r2SCAN run on Sc3CoCu2 in P4/mmm finished: mean density of states in a window of roughly ±0.4 eV centred on E_F = 0.599 states/eV per atom, spin polarisation of the electronic states near the Fermi level = 7.24 %, maximum local spin moment = 1.136 μ_B
HSE06 run on BaTiH4 in R-3m, neutral Ba vacancy (V(Ba)), periodic cell with 42 atoms (remark: doubtful: the cells may differ in a second way, such as a distortion that only some of them made, so their differences needn't come from the stated change) finished: mean density of states in a window of roughly ±0.4 eV centred on E_F = 0.010 states/eV per atom
r2SCAN run on Pd2Co2Ni2Si2Ge in Pm (remark: doubtful: a missing or small moment may come from starting with too little spin, or none) finished: mean density of states in a window of roughly ±0.4 eV centred on E_F = 0.783 states/eV per atom, mixing enthalpy with respect to Amm2 Pd2Co2Ni2Ge3 and Amm2 Pd2Co2Ni2Si3 = -3.211 meV atom⁻¹
HISS run on Sr2Cu3Ga4Ge in P-4m2, Si-for-Ga substitution (Si(Ga)) (site 1 of 3), with 6.25% silicon finished: mean density of states in a window of roughly ±0.4 eV centred on E_F = 0.297 states/eV per atom
WC run on Au3Sb2 in P21/c, neutral Sb vacancy (V(Sb)), periodic cell with 30 atoms finished: mean density of states in a window of roughly ±0.4 eV centred on E_F = 0.386 states/eV per atom
r2SCAN+SOC run on Y2RuAgC in P4/mmm, La-for-Y substitution (La(Y)), 1-in-12 replacement finished: mean density of states in a window of roughly ±0.4 eV centred on E_F = 0.436 states/eV per atom
PBEsol run on Ca5TaN4F2 in Amm2, neutral native N interstitial (N(i)), periodic cell with 36 atoms finished: mean density of states in a window of roughly ±0.4 eV centred on E_F = 0.002 states/eV per atom
LAK run on V2AlC MAX phase in P63/mmc finished: mean density of states in a window of roughly ±0.4 eV centred on E_F = 0.511 states/eV per atom
HSE06 run on Ag9Zn2Ga in P4/mmm, neutral Zn vacancy (V(Zn)), periodic cell with 24 atoms finished: mean density of states in a window of roughly ±0.4 eV centred on E_F = 0.253 states/eV per atom
r2SCAN run on NiCu7Zn4 in P-1, Fe substituting for Cu (next to 7 Cu, 2 Ni and 3 Zn), 1 in 14 finished: mean density of states in a window of roughly ±0.4 eV centred on E_F = 0.345 states/eV per atom, spin polarisation of the electronic states near the Fermi level = -16.06 %, net spin magnetisation per cell = 3.608 μ_B, maximum local spin moment = 3.059 μ_B
SOGGA11 run on TaW2SnS8 in Imm2 finished: mean density of states in a window of roughly ±0.4 eV centred on E_F = 0.208 states/eV per atom
optB88-vdW run on ScCo2NiC in P4/mmm, neutral Ni vacancy (V(Ni)), periodic cell with 30 atoms finished: mean density of states in a window of roughly ±0.4 eV centred on E_F = 0.606 states/eV per atom
r2SCAN run on Sc8Ag3AuHg2Al2 in Cm finished: mean density of states in a window of roughly ±0.4 eV centred on E_F = 0.742 states/eV per atom, mixing enthalpy with respect to R-3m Sc4Ag2HgAl and R-3m Sc4Au2HgAl = -1.805 meV atom⁻¹
PBEsol run on Ti2SiAs3 in P-4m2, neutral O interstitial, 24-atom cell finished: mean density of states in a window of roughly ±0.4 eV centred on E_F = 0.341 states/eV per atom
r2SCAN+rVV10 run on TiMoSe2Te2 in P3m1 finished: mean density of states in a window of roughly ±0.4 eV centred on E_F = 0.311 states/eV per atom
r2SCAN+D3(BJ) run on TaW3S7Se in Pm, neutral S vacancy (V(S)) (site 6 of 7), periodic cell with 24 atoms finished: mean density of states in a window of roughly ±0.4 eV centred on E_F = 0.282 states/eV per atom
SCAN run on ScPt5 in P6/mmm finished: mean density of states in a window of roughly ±0.4 eV centred on E_F = 0.676 states/eV per atom
mBEEF run on Cu2MnGaSe4 in I-42m finished: mean density of states in a window of roughly ±0.4 eV centred on E_F = 0.362 states/eV per atom, spin polarisation of the electronic states near the Fermi level = 63.61 %, maximum local spin moment = 4.186 μ_B
TM run on Co3Pt13 in Amm2 finished: mean density of states in a window of roughly ±0.4 eV centred on E_F = 1.237 states/eV per atom, spin polarisation of the electronic states near the Fermi level = -27.24 %, maximum local spin moment = 2.171 μ_B
AM05 run on InTe in Fm-3m, Ta substituting for In, 1 in 16 finished: mean density of states in a window of roughly ±0.4 eV centred on E_F = 0.439 states/eV per atom
PBEsol run on Ba4Au3Zn in Pmm2 finished: mean density of states in a window of roughly ±0.4 eV centred on E_F = 0.743 states/eV per atom
r2SCAN run on Cu2AlS3 in Cc, Ga-for-Al substitution (Ga(Al)), 1-in-6 replacement finished: mean density of states in a window of roughly ±0.4 eV centred on E_F = 0.504 states/eV per atom
r2SCAN run on Ca2FeN2 in C2/m, S substituting for N (next to 2 Fe), 1 in 12 (remark: not the ground state; doubtful: the cells may be in different spin or electronic states, so their differences needn't come from the stated change) finished: mean density of states in a window of roughly ±0.4 eV centred on E_F = 0.178 states/eV per atom, spin polarisation of the electronic states near the Fermi level = -9.13 %, net spin magnetisation per cell = 16.98 μ_B, maximum local spin moment = 2.582 μ_B
HSE06+D3(BJ) run on MoReS3Te in Pm finished: mean density of states in a window of roughly ±0.4 eV centred on E_F = 0.361 states/eV per atom
r2SCAN run on Sc4AgAl3 in Pmmm, neutral Ag on the Al site (Ag(Al)) (site 1 of 2), periodic cell with 32 atoms finished: mean density of states in a window of roughly ±0.4 eV centred on E_F = 0.664 states/eV per atom
r2SCAN+SOC run on Sc6P3As2Sb in C2/m finished: mean density of states in a window of roughly ±0.4 eV centred on E_F = 0.141 states/eV per atom
r2SCAN+SOC run on Pt3In4 in R-3m, neutral In on the Pt site (In(Pt)) (next to 6 In and 2 Pt), periodic cell with 28 atoms finished: mean density of states in a window of roughly ±0.4 eV centred on E_F = 0.394 states/eV per atom
PBEsol run on tetragonal MnN, Sb-for-Mn substitution (Sb(Mn)), 1-in-16 replacement finished: mean density of states in a window of roughly ±0.4 eV centred on E_F = 0.538 states/eV per atom, spin polarisation of the electronic states near the Fermi level = 1.26 %, net spin magnetisation per cell = 2.896 μ_B, maximum local spin moment = 2.862 μ_B
PBEsol run on La4Ge2As in I-42d, Al-for-Ge substitution (Al(Ge)), 1-in-8 replacement finished: mean density of states in a window of roughly ±0.4 eV centred on E_F = 0.736 states/eV per atom
HSE06 run on La2Au4Ga3Sb in P-4m2, Sn-for-Sb substitution (Sn(Sb)), 1-in-4 replacement finished: mean density of states in a window of roughly ±0.4 eV centred on E_F = 0.406 states/eV per atom
r2SCAN run on Sr2Pt4Zn3In in P-4m2 finished: mean density of states in a window of roughly ±0.4 eV centred on E_F = 0.339 states/eV per atom
HSE06 run on ScMnFeB2 in I-4m2, neutral B vacancy (V(B)), periodic cell with 25 atoms finished: mean density of states in a window of roughly ±0.4 eV centred on E_F = 0.301 states/eV per atom, spin polarisation of the electronic states near the Fermi level = 11.55 %, net spin magnetisation per cell = 20.07 μ_B, maximum local spin moment = 3.004 μ_B